Computed values

Task: estimate the HSE06 + transition-state theory with a kT/h prefactor result for an In DB (neighbors: 2 As, 1 O) near the HfO₂/InAs(001) interface (In-terminated InAs) (0.3 Å into the InAs from interface 1, the upper cation-terminated (001) face of InAs against HfO2, total charge 0, reaction: In-H → bare In + H in a nearby bond) (remark: one path at one site in one model; the bonds that change differ from those named; not checked against measurements).
Answer: log₁₀ of the forward reaction rate (s⁻¹) including zero-point energy at 125 °C -5.0, log₁₀ of the forward reaction rate (s⁻¹) including zero-point energy at 400 °C 2.6, common logarithm of the zero-point-corrected back-reaction rate in s⁻¹ at 125 °C 10.1 and common logarithm of the zero-point-corrected back-reaction rate in s⁻¹ at 400 °C 11.5

Q: What does r2SCAN give for a freestanding 0.44-nm-thick (111)-oriented thin film of rhodium metal (space group Fm-3m) (number of atomic layers N = 2) (remark: this method missed its lab check on elements' work functions; the relaxation wasn't fully converged; magnetic here, unlike the bulk, perhaps spuriously)?
A: The Φ is 5.19 eV.

Q: What does PBEsol give for a periodic (111) heterostructure of alternating SrTiO₃ and SrHfO₃ perovskite layers (alternating 3 and 1 cation layers, zero-stress cell, space group P-1, pseudocubic axes a ≤ b ≤ c, single domain, 0 K, constant strain) (remark: the same calculation in r2SCAN+rVV10 missed its lab check; omits the quantum motion that keeps real SrTiO3 non-polar)?
A: The smallest principal value of the zero-frequency dielectric tensor is 134, the median eigenvalue of the static permittivity tensor ε_s is 281 and the maximum static dielectric eigenvalue ε_max is 600.

Task: estimate the HSE06 on r2SCAN geometries result for crystalline GaAs (F-43m) containing 6.25 Bi_As impurities per hundred As sites (1.4×10²¹ cm⁻³) (periodically repeated neutral dopants, lattice constants fixed at the undoped r2SCAN values, no SOC) (remark: not checked against measurements).
Answer: doping-induced valence band edge shift (aligned at the host cores) 0.151 eV, VBM spectral weight 92 %, Bi-projected weight of the valence-band edge 11 %, doping-induced conduction band edge shift (aligned at the host cores) 0.041 eV, retained spectral weight at the conduction band minimum (CBM) 93 % and fraction of the conduction band edge state on bismuth 1.9 %

Task: estimate the r2SCAN result for a Ga atom (bonded to 5 O; to 4 O without the defect; 2.80 Å from the defect) at interstitial H (charge +1; as a hydroxyl; nearest metals Ga at 2.4 Å, Ga at 2.5 Å, Ga at 2.5 Å, Ga at 2.7 Å and Ga at 2.8 Å) in amorphous Ga₂O₃ (a-Ga₂O₃) (remark: such values missed their lab check; a learned potential made the glass; the sign means little, as η is near 1).
Answer: ⁷¹Ga QCC (C_Q) 12.9 MHz and quadrupolar asymmetry 0.90

Q: What does ωB97M-V/C-PCM//B3LYP-D4 give for the aqueous oxidation of the Si-C bond of SiF3-CH3 (a cluster model of a low-k organosilicate) by HO2⁻ (microsolvated by 3 additional H2O, c(etchant) = 1 mol/L, oxidation in multiple steps) (remark: this method missed its lab check)?
A: The G(reactant complex) − G(separated reactants) at 25 °C is 37.6 kJ/mol, the ΔG(separated reactants → intermediate adduct) at 25 °C is -32.1 kJ/mol and the Gibbs free energy change from the separated reactants to the product complex at 25 °C is -395.6 kJ/mol.

Task: estimate the harmonic transition-state theory on RPBE//rev-vdW-DF2 result for the reaction Ti(CH3CH(CH3)O)(CH3C(CH3)O)* → Ti(CH3CH(CH3)O)* + CH3C(CH3)O* on Si-terminated C49-TiSi2(021) (axes a < c < b) (remark: the surface itself rearranges).
Answer: decadic logarithm of the forward rate coefficient in s⁻¹ at 200 °C 2.7, decadic logarithm of the forward rate coefficient in s⁻¹ at 300 °C 4.5, decadic logarithm of the forward rate coefficient in s⁻¹ at 400 °C 5.7 and log10(k_rev/s⁻¹) at 300 °C, per site at unit coverages 7.8

Task: estimate the r2SCAN+rVV10 result for the reaction Br* + H* → HBr(g) (recombinative desorption) at two neighbouring atoms of a step's edge (Si-Br and Si-H) on stepped 4H-SiC(000-1) surface with bilayer steps, H-terminated except at the reaction site (cell cross-section 2.62 nm² parallel to the surface) (remark: this method missed its lab check on barriers; a spin crossing wasn't calculated; a structure isn't fully relaxed; its electronic state is in doubt; the saddle may be that of another motion).
Answer: overall reaction barrier, maximum energy rise from any state to a subsequent state, including product desorption 4.11 eV

Task: estimate the PBEsol ΔSCF on r2SCAN+rVV10 geometries result for a Co atom (bonded to 7 C) of gaseous dicarbonyl(cyclopentadienyl)cobalt (CoCp(CO)2) (isolated molecule) (remark: its calibration, in a metal, may not carry over; less sure for a transition metal in a compound).
Answer: E_B(Co 2p3/2) (E_vac = 0, calibrated to one experimental line) 786.43 eV

Task: estimate the rev-vdW-DF2 result for Mo(111) with adsorbed Mo(CO)₆ (remark: this method missed its lab check on binding energies).
Answer: harmonic-oscillator adsorption free energy at 10 Pa, 200 °C -2.92 eV, harmonic-oscillator adsorption free energy at 10 Pa, 300 °C -2.59 eV and harmonic-oscillator adsorption free energy at 10 Pa, 400 °C -2.26 eV

Task: estimate the harmonic transition-state theory on optB88-vdW//rev-vdW-DF2 result for the reaction AlHF2* → AlF2* + H* on Al/Ni-terminated NiAl(110) (remark: the same calculation in rev-vdW-DF2 missed its lab check on barriers).
Answer: decadic logarithm of the forward rate coefficient in s⁻¹ at 200 °C 12.8, decadic logarithm of the forward rate coefficient in s⁻¹ at 300 °C 12.9, decadic logarithm of the forward rate coefficient in s⁻¹ at 400 °C 13.0, log10(k_rev/s⁻¹) at 300 °C, per site at unit coverages 11.7 and log10 γ at 300 °C, γ = reaction probability per gas-surface collision 0.0

Q: What does scalar-relativistic r2SCAN give for a two-atom system of uncharged Mn and Pb in free space (different orbitals for different spins, lowest state found)?
A: The twice the total spin projection (2S_z) at 0.8 Å is 1, the twice the total spin projection (2S_z) at 0.9 Å is 1, the twice the total spin projection (2S_z) at 1 Å is 3 and the twice the total spin projection (2S_z) at 1.1 Å is 5.